First-principles data

Q: What does DFT (PBEsol) give for PtNi5 (C2/m)?
A: The net spin moment is 0.60 Bohr magnetons per atom.

Q: What does DFT (PBEsol) give for Ba2Mn2OSe2F2 (I4/mmm)?
A: The net spin moment is 1.07 Bohr magnetons per atom.